{"compound": "InGaZnO4 in the amorphous phase", "system": "O atom (bonded to 2 In and 1 Ga; 3.51 Å from the defect) at an O vacancy holding two H (charge 0; as two H on metals; the missing O was bonded to 3 In and 1 Zn; nearest metals In at 1.8 Å, Zn at 2.0 Å, In at 2.2 Å, In at 2.6 Å and Ga at 3.5 Å)", "method": "r2SCAN", "remark": "such values missed their lab check; a learned potential made the glass; includes a lasting rearrangement of the glass", "¹⁷O QCC (C_Q) [MHz]": 5.89, "η (EFG)": 0.21}